MgCr2V2S8 in Imm2 by DFT (r2SCAN) => mean onsite force constant of the magnesium atoms 129 N/m, mean onsite force constant of the chromium atoms 159 N/m, mean onsite force constant of the vanadium atoms 156 N/m, mean onsite force constant of the sulfur atoms 139 N/m
Nb5Ge3 in No. 140 by DFT (r2SCAN) => u_rms of Nb along c at 298 K 0.061 Å, rms vibrational amplitude of niobium in a direction perpendicular to c at 298 K 0.059 Å, u_rms of Ge along c at 298 K 0.066 Å, rms vibrational amplitude of germanium in a direction perpendicular to c at 298 K 0.058 Å
SrGaS3 in No. 2, absolute temperature 300 K by DFT (r2SCAN) => a-axis lattice thermal conductivity of a single 100 nm grain 1.1 W/mK, lattice thermal conductivity along the b axis within a single 100 nm grain 1.6 W/mK, lattice thermal conductivity along the c axis within a single 100 nm grain 1.6 W/mK
Na2PtF6 (sodium hexafluoroplatinate) in No. 150 by DFT (r2SCAN) => high-frequency edge of the phonon DOS 618 cm^-1, highest LO phonon frequency at Γ 618 cm^-1, average phonon frequency 276 cm^-1, ΘD from the first moment of the phonon DOS 529 K, widest gap in the phonon density of states 228 cm^-1, zero-point energy (ZPE) 51.2 meV atom⁻¹